orthorhombic CsPbCl3 in Pnma by PET-MAD-S 1.6 (machine-learned potential) → formation energy -1.8 eV/atom
BaMgRu2O8 in I-4 by LAK (remark: doubtful: it includes the strain energy of another functional's geometry) → formation energy -1.7 eV/atom
MgYScAl in F-43m by vdW-DF3-opt2 (remark: doubtful: it includes the strain energy of another functional's geometry) → formation energy -0.3 eV/atom
monoclinic ordered CdS$_{0.2}$Te$_{0.8}$ in C2/m, #12 by DFT (r2SCAN) → formation energy -0.4 eV/atom
orthorhombic MoIr$_{2}$ in Cmcm, #63 by MS-B86bl (remark: doubtful: it includes the strain energy of another functional's geometry) → formation energy -0.3 eV/atom
hexagonal Fe$_{6}$BSiGe in P$\bar{6}$, #174 by hybrid DFT (HSE06) (remark: doubtful: it includes the strain energy of another functional's geometry) → formation energy -0.1 eV/atom
Cd5Zn2Se7 in R3m by MS0 (remark: doubtful: it includes the strain energy of another functional's geometry) → formation energy -0.6 eV/atom
tetragonal Ta$_{3}$VW$_{2}$ in P4/mmm, #123 by SOGGA (remark: doubtful: it includes the strain energy of another functional's geometry) → formation energy 0.0 eV/atom
hexagonal Sc$_{6}$CuTe$_{2}$ in P$\bar{6}$2m, #189 by DFT (r2SCAN) → formation energy -0.7 eV/atom
monoclinic Ru$_{3}$CoNi$_{2}$ in Cm, #8 by TM (remark: doubtful: it includes the strain energy of another functional's geometry) → formation energy 0.1 eV/atom
rhombohedral Ru$_{4}$Co in R$\bar{3}$m, #166 by DFT (r2SCAN) (remark: doubtful) → formation energy 0.2 eV/atom
SrAg2InGa in Imm2 by vdW-DF-C09 (remark: doubtful: it includes the strain energy of another functional's geometry) → formation energy -0.3 eV/atom